r2SCAN predicts that Rb2K5Li5Ba5Zn6GeF36 (Cm) has a bulk modulus of 63 GPa.
r2SCAN+rVV10 predicts that monoclinic Sn$_{2}$Ba$_{3}$As$_{4}$ (P2$_{1}$/c) has a bulk modulus of 40 GPa.